Computed values

## gaseous MnI(CO)4, name: tetracarbonyliodomanganese
ωB97X-D3(BJ) results
largest C-Mn-I angle: 135 degrees